Simulation summary

[r2SCAN+rVV10 shifted to the HSE06 gap] BaP3 [C2/m]: calculated energy difference ΔE (absorption onset minus band gap) = 0.47 eV, E_onset (direct absorption, α = 10/μm) = 2.26 eV, direct absorption coefficient at 589 nm = 5.5 per μm, ideal solar cell efficiency for a 0.5 μm thick absorber with direct absorption only = 22.5 %
[r2SCAN+rVV10 shifted to the HSE06 gap] monoclinic Sr2GeSe4 [No. 11]: calculated energy difference ΔE (absorption onset minus band gap) = 0.12 eV, E_onset (direct absorption, α = 10/μm) = 3.44 eV, direct absorption coefficient at 589 nm = 0.00 per μm, ideal solar cell efficiency for a 0.5 μm thick absorber with direct absorption only = 13.3 %
[r2SCAN+rVV10 shifted to the HSE06 gap] orthorhombic CsGdHgSe3 [No. 63]: calculated energy difference ΔE (absorption onset minus band gap) = 0.10 eV, E_onset (direct absorption, α = 10/μm) = 3.23 eV, direct absorption coefficient at 589 nm = 0.00 per μm, ideal solar cell efficiency for a 0.5 μm thick absorber with direct absorption only = 13.5 %
[r2SCAN+rVV10 shifted to the HSE06 gap] FrAsS3 [Immm]: calculated energy difference ΔE (absorption onset minus band gap) = 0.28 eV, E_onset (direct absorption, α = 10/μm) = 3.13 eV, direct absorption coefficient at 589 nm = 0.00 per μm, ideal solar cell efficiency for a 0.5 μm thick absorber with direct absorption only = 7.7 %
[r2SCAN+U shifted to the HSE06 gap] orthorhombic CaMn2O2(PO4)2 [No. 70]: calculated energy difference ΔE (absorption onset minus band gap) = 0.56 eV, E_onset (direct absorption, α = 10/μm) = 3.48 eV, direct absorption coefficient at 589 nm = 1.8 per μm, ideal solar cell efficiency for a 0.5 μm thick absorber with direct absorption only = 16.2 %
[r2SCAN shifted to the HSE06 gap] trigonal KNaRuF6 [No. 163]: calculated energy difference ΔE (absorption onset minus band gap) = 0.07 eV, E_onset (direct absorption, α = 10/μm) = 6.40 eV, direct absorption coefficient at 589 nm = 0.00 per μm, ideal solar cell efficiency for a 0.5 μm thick absorber with direct absorption only = 2.5 %
[r2SCAN+rVV10 shifted to the HSE06 gap] tetragonal RbAg3Br4 [No. 121]: calculated energy difference ΔE (absorption onset minus band gap) = 0.90 eV, E_onset (direct absorption, α = 10/μm) = 4.14 eV, direct absorption coefficient at 589 nm = 0.00 per μm, ideal solar cell efficiency for a 0.5 μm thick absorber with direct absorption only = 4.4 %
[r2SCAN shifted to the HSE06 gap] triclinic BeAl2B28 [No. 1]: calculated energy difference ΔE (absorption onset minus band gap) = 0.70 eV, E_onset (direct absorption, α = 10/μm) = 3.24 eV, direct absorption coefficient at 589 nm = 1.7 per μm, ideal solar cell efficiency for a 0.5 μm thick absorber with direct absorption only = 14.8 %
[r2SCAN+rVV10 shifted to the HSE06 gap] BiIn3Te6 [P21/m]: calculated energy difference ΔE (absorption onset minus band gap) = 0.43 eV, E_onset (direct absorption, α = 10/μm) = 1.00 eV, direct absorption coefficient at 589 nm = 45 per μm, ideal solar cell efficiency for a 0.5 μm thick absorber with direct absorption only = 2.3 %
[r2SCAN+rVV10 shifted to the HSE06 gap] C10H6N8 [P21/c]: calculated energy difference ΔE (absorption onset minus band gap) = 0.16 eV, E_onset (direct absorption, α = 10/μm) = 3.89 eV, direct absorption coefficient at 589 nm = 0.00 per μm, ideal solar cell efficiency for a 0.5 μm thick absorber with direct absorption only = 5.5 %
[r2SCAN+U shifted to the HSE06 gap] monoclinic Fe4O3F5 [No. 7]: calculated energy difference ΔE (absorption onset minus band gap) = 0.03 eV, E_onset (direct absorption, α = 10/μm) = 2.22 eV, direct absorption coefficient at 589 nm = 0.49 per μm, ideal solar cell efficiency for a 0.5 μm thick absorber with direct absorption only = 17.4 %
[r2SCAN shifted to the HSE06 gap] Rb4Zn2SnGe [Amm2]: calculated energy difference ΔE (absorption onset minus band gap) = 0.33 eV, E_onset (direct absorption, α = 10/μm) = 1.76 eV, direct absorption coefficient at 589 nm = 37 per μm, ideal solar cell efficiency for a 0.5 μm thick absorber with direct absorption only = 20.0 %